Computed values

the reaction ZrCpCl3* → ZrCl3* + (Cp)* on Al-terminated D023-ZrAl3(110) was studied in rev-vdW-DF2 (remark: DFT didn't follow the whole path), where its length of the breaking Zr-C bond in the transition state equals 3.56 angstrom, its abs(ν_imag) at the TS, rigid slab equals 37 cm-1, its q_Bader(ads) at the TS equals -1.22 e and its ΔZPE‡ (forward) equals -0.08 eV.